First-principles data

bismuth orthotantalate (space group Cmmm) was studied in r²SCAN, where its effective mass of electrons equals 0.67 m_0.
Within GGA-PBE, InGaAlP3 (space group P3m1) (+1.2% [1-100]/[0001] shear strain) is found to have an effective mass of electrons of 0.11 m_0.